{"compound": "bare Mo(110)", "system": "H2 adsorbed on a full inhibitor layer of benzenethiol (bound by PhSH → C6H5S* + ½ H2; 2.0 per nm²), 1.54 nm² cell", "method": "r2SCAN+rVV10", "remark": "this method missed its lab check on layers' densities and losses; includes a rearrangement of the surface", "molecular adsorption energy (negative if bound) [eV]": -0.28}
{"compound": "pristine Ru(0001)", "system": "tricarbonyl(trimethylenemethane)ruthenium adsorbed on a full inhibitor layer of CF3C2H4SH (bound by CF3C2H4SH → C3H4SF3* + ½ H2; 5.7 per nm²), 1.57 nm² supercell", "method": "optB88-vdW//r2SCAN+rVV10", "remark": "not checked against measurements", "molecular adsorption energy (negative if bound) [eV]": -0.39}
{"compound": "Cl-covered m-HfO2(-111) (terminal: 2.3 nm⁻², bridging: 6.9 nm⁻²)", "system": "Mo(CO)6 adsorbed, 1.31 nm² supercell", "method": "ωB97M-V//r2SCAN+rVV10", "remark": "not checked against measurements; includes the strain of a crowded layer", "molecular adsorption energy (negative if bound) [eV]": -0.54}
{"compound": "pristine C54-TiSi2(001)", "system": "HfCl4 adsorbed on a full inhibitor layer of pyridine (bound by pyridine → C5H4N* + H*; 3.8 per nm²), less one molecule per cell,, 1.57 nm² supercell", "method": "r2SCAN+rVV10", "remark": "not checked against measurements; includes a rearrangement of the surface; the slab has a lower form", "molecular adsorption energy (negative if bound) [eV]": -2.08}
{"compound": "amorphous SiO2 with 4.1 OH per nm²", "system": "tetrakis(dimethylamido)hafnium adsorbed on a full inhibitor layer of octylphosphonic acid (bound by OctPO3H2 + OH* → PC8H18O3* + H2O; 4.1 per nm²), less one molecule per cell,, 1.45 nm² cell", "method": "r2SCAN+rVV10", "remark": "not checked against measurements; one patch of a glass that a learned potential made; the reference layer relaxed to a lower form; the slab has a lower form", "molecular adsorption energy (negative if bound) [eV]": -0.85}
{"compound": "β-Si3N4(0001) with 6.0 OH and 6.0 NH per nm², carrying the product of O-H* + Mo(NMe2)4 → O-Mo(NMe2)3* + HNMe2", "system": "H2 adsorbed, 1.50 nm² cell", "method": "ωB97M-V//r2SCAN+rVV10", "remark": "not checked against measurements; a bond of the adsorbed molecule is much longer than in the gas; the precursor's own reaction is doubtful; the slab has a lower form", "molecular adsorption energy (negative if bound) [eV]": 0.26}
{"compound": "pristine W(110)", "system": "triisobutylaluminium adsorbed on a full inhibitor layer of aniline (bound by aniline → C6H6N* + ½ H2; 2.7 per nm²), less one molecule per cell,, 1.48 nm² supercell", "method": "rev-vdW-DF2//r2SCAN+rVV10", "remark": "not checked against measurements", "molecular adsorption energy (negative if bound) [eV]": -1.56}
{"compound": "OH-terminated disordered RuO2 layer on Ru(0001) at 3.8 OH/nm², modelling native ruthenium oxide", "system": "bis(cyclopentadienyl)cobalt adsorbed, 1.57 nm² supercell", "method": "optB88-vdW//r2SCAN+rVV10", "remark": "not checked against measurements; crowded by its periodic images; its electronic state is in doubt; one patch of a glass that a learned potential made; the adsorbed molecule is an ion", "molecular adsorption energy (negative if bound) [eV]": -2.39}
{"compound": "clean TiN(100)", "system": "tricarbonyl(trimethylenemethane)ruthenium adsorbed on a full inhibitor layer of acetone (bound by acetone → C3H5O* + ½ H2; 3.4 per nm²), less one molecule per cell,, 1.78 nm² supercell", "method": "r2SCAN+rVV10", "remark": "not checked against measurements", "molecular adsorption energy (negative if bound) [eV]": -0.90}
{"compound": "pristine Cu(111)", "system": "TiBr4 adsorbed on a full inhibitor layer of aniline (bound by aniline → C6H6N* + ½ H2; 5.4 per nm²), less one molecule per cell,, 1.48 nm² supercell", "method": "rev-vdW-DF2//r2SCAN+rVV10", "remark": "not checked against measurements", "molecular adsorption energy (negative if bound) [eV]": -0.40}
{"compound": "hydroxylated (-111) surface of monoclinic ZrO2, with 4.5 bridging OH groups per nm²", "system": "MoCl5 adsorbed on a full inhibitor layer of ethanol (bound by EtOH + OH* → C2H5O* + H2O; 4.5 per nm²), 1.33 nm² supercell", "method": "optB88-vdW//r2SCAN+rVV10", "remark": "not checked against measurements", "molecular adsorption energy (negative if bound) [eV]": -0.77}
{"compound": "a-Al2O3 (F coverage: 7.2 nm⁻²)", "system": "tricarbonyl(trimethylenemethane)ruthenium adsorbed on a full inhibitor layer of aniline (bound by aniline → aniline*; 0.9 per nm²), 1.11 nm² supercell", "method": "ωB97M-V//r2SCAN+rVV10", "remark": "not checked against measurements; one patch of a glass that a learned potential made; the slab has a lower form", "molecular adsorption energy (negative if bound) [eV]": -0.74}
{"compound": "uncovered cubic TaN(100) in a distorted form", "system": "HfCl4 adsorbed on a full inhibitor layer of ethanol (bound by EtOH → C2H5O* + ½ H2; 7.8 per nm²), 1.54 nm² supercell", "method": "r2SCAN+rVV10", "remark": "not checked against measurements; its electronic state is in doubt; the ideal slab's distortion is peculiar to this cell", "molecular adsorption energy (negative if bound) [eV]": -0.37}
{"compound": "model native oxide of Mo: a-MoO3, 4.1 OH nm⁻²", "system": "MoO2Cl2 adsorbed on a full inhibitor layer of acetic acid (bound by AcOH + OH* → C2H3O2* + H2O; 4.1 per nm²), less one molecule per cell,, 1.46 nm² supercell", "method": "ωB97M-V//r2SCAN+rVV10", "remark": "not checked against measurements; a structure isn't fully relaxed; one patch of a glass that a learned potential made; the reference layer relaxed to a lower form", "molecular adsorption energy (negative if bound) [eV]": -0.65}
{"compound": "hydroxylated (0001) face of hexagonal La2O3 at an areal OH density of 10.0 nm⁻²", "system": "tricarbonyl(2,3-dimethylbutadiene)ruthenium adsorbed, 1.20 nm² supercell", "method": "r2SCAN+rVV10", "remark": "not checked against measurements; the slab has a lower form; the surface has many forms, and lower ones may exist", "molecular adsorption energy (negative if bound) [eV]": -0.84}
{"compound": "pristine Pt(111)", "system": "H2O adsorbed on a full inhibitor layer of butanethiol (bound by BuSH → C4H9S* + ½ H2; 5.4 per nm²), 1.67 nm² supercell", "method": "RPBE//r2SCAN+rVV10", "remark": "r2SCAN+rVV10 missed its lab check on layers' densities and losses; the reference surface relaxed to a lower form", "molecular adsorption energy (negative if bound) [eV]": 0.61}